Relaxed structures from a DFT study of Ga on In's site at the P core of the 90° Shockley partial in InP (F-43m)

They can include metastable forms and reference structures, such as a clean host or a free molecule. Learned potentials proposed many of the starting structures, and made any amorphous part.

The defect in the dipole's cell (GaIn287P288, charge +2), relaxed in r2SCAN:
576
Lattice="20.4103 -20.5032 0.021 22.9027 20.5032 -0.0398 0 0 16.707" pbc="T T T"
P 11.417 -10.681 0.02
P 28.304 -7.26 0
In 8.958 -6.387 0.015
P 30.782 -3.864 0.009
P 37.693 -3.926 -0.004
P 8.87 -3.818 0.018
In 3.973 -2.988 0.005
In 18.927 -2.994 -0.004
P 3.59 -0.439 0.035
P 36.882 2.933 -0.012
P 22.057 2.988 -0.012
P 14.946 3.143 -0.01
In 17.368 3.902 -0.006
In 24.481 3.865 -0.015
P 31.881 6.347 0.035
P 17.423 6.442 0.004
P 24.592 6.419 -0.007
In 34.305 7.237 -0.01
In 19.824 7.282 -0.005
In 27.017 7.259 -0.002
P 19.834 9.832 0.003
P 27.052 9.823 -0.008
In 15.037 10.646 0.028
In 22.233 10.692 -0.011
In 29.472 10.675 0.005
P 29.444 13.244 -0.016
P 22.181 13.251 -0.017
In 17.37 14.031 -0.015
In 24.587 14.101 -0.023
In 8.247 0.455 0.083
In 31.864 3.766 0.106
P 14.975 13.189 0.066
In 14.646 0.637 0.155
In 33.185 -3.086 0.287
P 33.932 -0.616 0.897
P 36.006 -0.628 1.737
In 11.955 0.643 1.651
P 12.746 -3.751 1.947
In 12.671 -6.339 2.036
P 30.045 -0.502 2.003
In 25.375 0.444 1.989
In 40.863 0.447 2.026
P 11.421 3.094 2.036
In 9.054 7.307 2.041
In 23.229 17.509 2.044
P 22.866 20.058 2.024
P 17.632 -17.509 2.082
In 20.041 -16.649 2.087
P 19.916 -14.096 2.089
P 27.08 -14.048 2.069
In 15.031 -13.274 2.095
In 22.319 -13.24 2.088
P 15.039 -10.692 2.091
P 22.287 -10.684 2.086
P 29.446 -10.663 2.081
In 31.855 -9.877 2.087
In 10.212 -9.786 2.114
In 17.466 -9.83 2.092
In 24.684 -9.819 2.087
P 17.524 -7.259 2.096
P 24.724 -7.266 2.085
P 31.835 -7.344 2.072
P 10.229 -7.195 2.103
In 19.954 -6.411 2.087
In 27.123 -6.418 2.085
P 27.225 -3.862 2.076
P 5.229 -3.824 2.104
P 20.096 -3.847 2.094
In 36.514 -3.139 2.099
In 15.26 -2.967 2.062
In 22.524 -2.974 2.078
In 29.622 -3.043 2.093
In 7.647 -2.931 2.14
P 15.825 -0.448 2.129
P 22.927 -0.43 2.053
In 4.795 0.435 2.124
In 18.239 0.442 2.088
P 4.396 2.977 2.07
P 18.485 2.99 2.084
P 25.699 2.989 2.059
In 35.546 3.713 2.076
In 28.16 3.812 2.067
In 6.744 3.916 2.051
In 20.892 3.858 2.08
In 13.788 3.994 2.088
P 35.509 6.311 2.066
P 20.994 6.413 2.085
P 28.239 6.381 2.078
P 13.831 6.516 2.081
In 30.674 7.225 2.127
In 16.246 7.284 2.096
In 23.4 7.28 2.083
P 16.238 9.824 2.112
P 23.431 9.838 2.081
P 30.702 9.809 2.093
In 18.632 10.672 2.091
In 25.844 10.691 2.08
P 18.57 13.222 2.085
P 25.809 13.254 2.07
In 20.962 14.087 2.07
In 28.226 14.115 2.076
P 20.841 16.644 2.053
In 34.218 -6.533 2.217
P 7.259 -0.384 2.248
P 33.033 2.879 2.247
P 34.166 -3.997 2.409
In 32.348 0.412 2.646
P 12.361 -0.461 3.922
P 39.578 -0.436 4.046
In 28.823 0.422 4.037
In 37.093 0.426 3.985
In 11.62 -2.936 4.1
P 26.433 -0.439 4.129
In 1.138 0.432 4.141
P 14.923 3.004 4.14
P 36.855 2.968 4.144
P 7.873 3.107 4.148
In 39.294 3.836 4.125
P 10.254 6.502 4.125
P 24.438 16.644 4.137
In 19.641 17.527 4.129
P 21.229 -17.522 4.177
In 23.622 -16.656 4.181
P 16.279 -14.107 4.177
P 23.505 -14.105 4.178
In 18.699 -13.249 4.176
In 25.893 -13.241 4.176
P 11.422 -10.69 4.193
P 18.679 -10.688 4.176
P 25.852 -10.693 4.176
In 28.245 -9.859 4.172
In 13.837 -9.784 4.173
In 21.092 -9.833 4.176
P 21.143 -7.273 4.175
P 28.249 -7.322 4.176
P 13.867 -7.196 4.156
In 30.661 -6.586 4.188
In 16.318 -6.376 4.181
In 23.548 -6.405 4.173
In 9.024 -6.264 4.194
P 30.641 -4.066 4.168
P 37.705 -3.899 4.2
P 16.427 -3.803 4.19
P 23.684 -3.848 4.167
P 9.056 -3.65 4.199
In 3.937 -2.998 4.181
In 18.9 -2.975 4.176
In 26.09 -2.986 4.162
P 3.546 -0.453 4.158
P 19.316 -0.434 4.215
In 14.727 0.446 4.245
In 21.765 0.437 4.165
P 29.353 2.941 4.181
P 22.073 2.985 4.161
In 17.32 3.856 4.174
In 24.498 3.853 4.151
In 10.247 3.972 4.157
P 31.878 6.344 4.24
P 17.402 6.408 4.184
P 24.609 6.415 4.162
In 34.309 7.224 4.161
In 12.648 7.32 4.179
In 19.803 7.262 4.174
In 27.032 7.268 4.164
P 19.82 9.815 4.176
P 27.076 9.839 4.162
P 12.635 9.852 4.176
In 15.048 10.629 4.213
In 22.219 10.68 4.169
In 29.498 10.715 4.173
P 22.163 13.236 4.161
P 29.504 13.3 4.157
In 17.388 14.049 4.186
In 24.568 14.087 4.154
In 31.849 3.765 4.33
P 15.017 13.164 4.263
In 8.354 0.593 4.382
In 32.927 -3.12 4.487
P 32.249 -0.634 5.126
In 10.834 0.599 5.654
P 30.17 -0.635 5.948
P 36.13 -0.5 6.132
In 40.824 0.431 6.142
In 29.584 -3.129 6.243
In 25.34 0.457 6.243
P 11.438 3.04 6.185
In 20.892 3.847 6.249
In 28.125 3.841 6.246
In 13.816 3.897 6.242
In 9.056 7.299 6.224
In 23.402 7.267 6.249
In 25.842 10.674 6.249
P 25.797 13.235 6.239
In 20.96 14.094 6.248
In 28.211 14.09 6.237
P 20.833 16.653 6.222
In 23.221 17.518 6.223
P 22.858 20.07 6.186
P 17.604 -17.52 6.259
In 20.02 -16.661 6.264
P 19.904 -14.105 6.269
P 27.08 -14.06 6.275
In 15.074 -13.229 6.268
In 22.309 -13.249 6.268
P 15.056 -10.66 6.259
P 22.278 -10.692 6.268
P 29.447 -10.665 6.261
In 31.848 -9.856 6.294
In 10.215 -9.786 6.279
In 17.482 -9.817 6.264
In 24.675 -9.828 6.263
P 17.536 -7.254 6.259
P 24.711 -7.275 6.266
P 31.834 -7.32 6.321
P 10.231 -7.195 6.276
In 19.963 -6.406 6.265
In 27.111 -6.444 6.268
In 12.67 -6.321 6.266
P 5.199 -3.857 6.258
P 27.189 -3.893 6.263
P 20.102 -3.847 6.257
P 12.739 -3.729 6.276
In 22.528 -2.978 6.259
In 36.509 -3.046 6.273
In 7.604 -2.936 6.263
In 15.243 -2.925 6.302
P 6.986 -0.444 6.298
P 22.923 -0.436 6.257
In 4.619 0.426 6.283
In 18.122 0.439 6.314
P 4.379 2.981 6.254
P 18.483 2.981 6.258
P 25.679 3 6.252
In 35.642 3.839 6.276
In 6.742 3.898 6.257
P 13.826 6.447 6.251
P 20.996 6.405 6.257
P 28.228 6.402 6.262
P 35.559 6.399 6.251
In 16.228 7.267 6.276
In 30.66 7.252 6.305
P 16.233 9.811 6.302
P 23.429 9.826 6.253
P 30.699 9.827 6.268
In 18.63 10.658 6.267
P 18.576 13.207 6.272
In 34.229 -6.522 6.37
P 15.663 -0.385 6.436
P 33.22 2.938 6.428
P 34.192 -3.98 6.483
In 33.848 0.463 6.816
P 10.556 -0.452 8.008
In 29.125 0.416 8.2
In 37.368 0.403 8.166
In 28.272 -9.808 8.347
P 13.894 -7.234 8.333
P 16.478 -3.845 8.348
In 26.104 -2.96 8.347
In 11.265 -2.921 8.261
P 39.757 -0.453 8.279
P 26.628 -0.432 8.259
In 1.109 0.427 8.35
In 21.75 0.442 8.335
P 36.883 2.934 8.344
P 7.937 2.983 8.313
P 22.062 2.989 8.344
P 29.387 2.96 8.314
P 15.004 3.115 8.336
In 10.284 3.924 8.265
In 17.382 3.914 8.348
In 24.483 3.864 8.34
In 39.297 3.85 8.323
P 24.593 6.418 8.346
P 10.252 6.462 8.299
In 34.306 7.238 8.344
In 12.645 7.296 8.336
In 19.833 7.29 8.347
P 27.05 9.819 8.345
In 22.235 10.694 8.341
P 29.437 13.235 8.334
P 22.178 13.25 8.335
In 24.583 14.098 8.328
P 24.454 16.656 8.311
In 19.64 17.493 8.32
P 21.222 -17.523 8.355
In 23.613 -16.654 8.358
P 16.284 -14.094 8.361
P 23.512 -14.098 8.357
In 18.703 -13.238 8.36
In 25.892 -13.2 8.35
P 11.418 -10.68 8.373
P 18.68 -10.676 8.357
P 25.874 -10.653 8.353
In 13.842 -9.809 8.353
In 21.095 -9.821 8.357
P 21.153 -7.26 8.36
P 28.304 -7.259 8.357
In 8.947 -6.389 8.364
In 16.336 -6.403 8.351
In 23.568 -6.398 8.365
In 30.702 -6.427 8.421
P 30.785 -3.865 8.366
P 37.692 -3.925 8.352
P 8.852 -3.829 8.358
P 23.696 -3.836 8.351
In 3.959 -2.991 8.352
In 18.926 -2.99 8.352
P 19.339 -0.452 8.358
P 3.538 -0.449 8.406
In 8.178 0.413 8.357
P 31.881 6.349 8.39
P 17.439 6.453 8.357
In 27.017 7.257 8.352
P 12.63 9.836 8.362
P 19.838 9.838 8.355
In 15.034 10.646 8.39
In 29.469 10.67 8.358
In 17.369 14.031 8.358
In 31.864 3.769 8.465
P 14.974 13.19 8.461
In 33.187 -3.083 8.638
In 14.548 0.607 8.552
P 33.937 -0.614 9.25
In 12.032 0.633 9.754
P 36.009 -0.627 10.092
P 12.741 -3.716 10.291
In 25.378 0.446 10.344
P 11.43 3.064 10.348
P 17.633 -17.508 10.441
In 20.041 -16.646 10.447
P 19.919 -14.093 10.446
P 27.089 -14.063 10.425
In 15.03 -13.274 10.449
In 22.322 -13.235 10.444
P 15.038 -10.693 10.445
P 22.294 -10.679 10.443
P 29.447 -10.667 10.43
In 17.465 -9.83 10.447
In 24.692 -9.814 10.445
P 10.232 -7.193 10.448
In 19.95 -6.409 10.445
In 12.669 -6.308 10.387
P 27.23 -3.862 10.434
P 20.096 -3.847 10.449
In 22.522 -2.969 10.434
In 15.27 -2.944 10.414
P 30.049 -0.531 10.367
P 22.934 -0.428 10.412
In 40.861 0.448 10.393
P 4.4 2.978 10.422
P 18.494 2.984 10.438
P 25.699 2.991 10.416
In 35.544 3.712 10.431
In 28.159 3.815 10.426
In 6.757 3.896 10.367
In 20.894 3.857 10.437
In 13.789 3.976 10.384
P 35.508 6.309 10.42
P 20.998 6.412 10.438
P 28.239 6.383 10.434
P 13.84 6.501 10.432
In 9.061 7.302 10.377
In 16.249 7.282 10.443
In 23.402 7.279 10.436
P 23.432 9.837 10.433
P 30.703 9.81 10.446
In 18.638 10.67 10.445
In 25.844 10.689 10.432
P 18.582 13.22 10.446
P 25.807 13.252 10.421
In 20.97 14.088 10.426
In 28.222 14.109 10.424
P 20.843 16.644 10.409
In 23.23 17.51 10.4
P 22.864 20.059 10.406
In 10.214 -9.783 10.465
In 31.84 -9.842 10.467
P 17.522 -7.261 10.451
P 24.756 -7.26 10.453
In 27.163 -6.418 10.464
P 5.219 -3.83 10.451
In 29.638 -3.081 10.473
In 36.515 -3.138 10.456
In 7.641 -2.957 10.48
P 15.857 -0.445 10.491
In 4.768 0.433 10.468
In 18.244 0.431 10.469
In 30.674 7.227 10.483
P 16.245 9.821 10.467
P 31.765 -7.298 10.579
In 34.18 -6.531 10.6
P 7.236 -0.406 10.568
P 33.032 2.872 10.602
P 34.165 -3.994 10.762
In 32.349 0.402 11.001
P 12.177 -0.402 12.19
In 37.09 0.426 12.341
In 11.602 -2.913 12.442
P 39.573 -0.437 12.407
In 28.824 0.415 12.387
In 10.291 3.984 12.429
P 21.247 -17.515 12.533
In 23.639 -16.644 12.533
P 16.279 -14.107 12.531
P 23.522 -14.092 12.532
In 18.698 -13.248 12.531
In 25.912 -13.223 12.524
P 11.42 -10.691 12.546
P 18.68 -10.687 12.53
P 25.884 -10.67 12.528
In 13.833 -9.782 12.523
In 21.093 -9.831 12.529
In 28.281 -9.822 12.523
P 21.148 -7.272 12.528
P 28.401 -7.274 12.53
P 13.863 -7.193 12.501
Ga 30.657 -6.556 12.542
In 16.315 -6.379 12.535
In 23.554 -6.403 12.526
In 9.024 -6.283 12.539
P 30.646 -4.193 12.529
P 16.428 -3.81 12.541
P 23.683 -3.846 12.52
P 9.053 -3.67 12.538
In 3.947 -3.001 12.533
In 18.899 -2.976 12.531
In 26.089 -2.984 12.515
P 3.581 -0.45 12.538
P 26.433 -0.439 12.483
In 1.161 0.439 12.511
In 14.63 0.435 12.529
In 21.781 0.438 12.528
P 29.352 2.935 12.536
P 14.902 2.991 12.467
P 22.073 2.988 12.52
P 36.854 2.968 12.499
P 7.911 3.125 12.496
In 17.306 3.844 12.511
In 39.294 3.836 12.481
In 24.496 3.856 12.508
P 17.401 6.397 12.532
P 24.608 6.417 12.518
P 10.258 6.508 12.471
In 34.308 7.223 12.515
In 12.655 7.32 12.515
In 19.802 7.256 12.524
In 27.03 7.271 12.518
P 12.641 9.849 12.527
P 19.825 9.81 12.529
P 27.074 9.841 12.516
In 22.223 10.679 12.522
In 29.497 10.713 12.526
P 22.173 13.236 12.515
P 29.501 13.298 12.508
In 17.392 14.049 12.54
In 24.576 14.089 12.508
P 24.446 16.647 12.493
In 19.643 17.527 12.485
P 37.708 -3.9 12.555
P 19.344 -0.441 12.581
P 31.876 6.342 12.594
In 15.053 10.629 12.563
P 15.023 13.163 12.616
In 8.268 0.621 12.667
In 31.846 3.762 12.682
In 32.91 -3.16 12.841
P 32.243 -0.669 13.471
In 10.982 0.658 14.134
P 30.162 -0.668 14.289
P 31.77 -7.274 14.524
P 36.125 -0.504 14.484
In 40.828 0.434 14.497
P 11.411 3.113 14.537
P 22.866 20.072 14.542
P 17.611 -17.517 14.611
In 20.027 -16.659 14.617
P 19.908 -14.102 14.621
P 27.092 -14.056 14.625
In 15.071 -13.232 14.619
In 22.313 -13.245 14.62
P 15.054 -10.663 14.608
P 22.285 -10.688 14.619
P 29.451 -10.664 14.616
In 10.215 -9.789 14.634
In 17.48 -9.821 14.617
In 24.683 -9.824 14.61
In 31.838 -9.82 14.616
P 17.533 -7.258 14.61
P 24.741 -7.272 14.604
P 10.23 -7.197 14.629
In 19.96 -6.41 14.615
In 27.151 -6.449 14.595
In 12.669 -6.328 14.611
P 20.102 -3.852 14.61
P 27.187 -3.898 14.613
P 5.216 -3.845 14.614
P 12.734 -3.732 14.609
In 29.589 -3.167 14.578
In 7.637 -2.977 14.609
In 22.527 -2.979 14.611
In 36.508 -3.049 14.625
In 15.239 -2.944 14.649
P 22.933 -0.438 14.617
In 4.702 0.442 14.634
In 18.109 0.436 14.641
In 25.345 0.459 14.6
P 4.407 2.989 14.604
P 18.462 2.979 14.607
P 25.679 3.001 14.607
In 20.881 3.845 14.603
In 28.124 3.845 14.597
In 35.635 3.832 14.628
In 6.767 3.906 14.622
In 13.82 3.91 14.555
P 13.828 6.449 14.594
P 20.99 6.403 14.612
P 28.228 6.405 14.614
P 35.556 6.394 14.605
In 9.067 7.302 14.575
In 16.233 7.265 14.62
In 23.399 7.268 14.604
P 23.431 9.828 14.608
P 30.698 9.828 14.622
In 18.635 10.655 14.617
In 25.844 10.679 14.604
P 18.59 13.204 14.618
P 25.805 13.242 14.595
In 20.97 14.095 14.6
In 28.221 14.095 14.592
P 20.84 16.654 14.576
In 23.228 17.52 14.577
In 34.192 -6.523 14.694
P 7.129 -0.445 14.686
P 15.617 -0.389 14.727
In 30.66 7.253 14.659
P 16.239 9.807 14.651
P 34.192 -3.983 14.84
P 33.215 2.923 14.778
In 33.837 0.445 15.162
P 10.678 -0.441 16.456
In 29.123 0.416 16.535
In 37.362 0.402 16.517
In 11.301 -2.967 16.624
P 39.751 -0.455 16.626
P 26.629 -0.435 16.613
P 21.233 -17.523 16.704
In 23.624 -16.654 16.713
P 16.283 -14.094 16.712
P 23.515 -14.098 16.707
In 18.702 -13.239 16.711
In 25.892 -13.195 16.7
P 18.679 -10.677 16.709
P 25.874 -10.65 16.702
In 13.843 -9.815 16.703
In 21.094 -9.823 16.707
In 28.274 -9.81 16.701
P 21.153 -7.263 16.704
P 13.894 -7.24 16.679
In 16.335 -6.408 16.703
In 23.568 -6.401 16.695
In 30.702 -6.427 16.686
P 16.475 -3.845 16.699
P 23.695 -3.84 16.7
In 26.102 -2.962 16.696
P 19.325 -0.453 16.691
In 1.142 0.429 16.689
In 21.745 0.442 16.682
P 7.942 3.005 16.694
P 29.387 2.96 16.659
In 39.296 3.85 16.673
In 10.279 3.953 16.652
P 10.254 6.482 16.664
In 12.651 7.301 16.676
P 12.633 9.839 16.674
P 24.465 16.661 16.664
In 19.64 17.493 16.671
